Calculated properties

We ran HSE on BaMnAsO6 (#149) and found that its calculated E_gap is 0.44 eV.

We ran r²SCAN on Y5IrPd4 (P4/mmm) and found that its Ir-site V_zz is 1.36 ×10²¹ V/m², its Ir quadrupolar asymmetry parameter η_Q is 0.00, its Ir quadrupolar coupling constant C_Q (absolute value) is 26.8 MHz and its highest pure quadrupole resonance frequency of iridium is 13.4 MHz.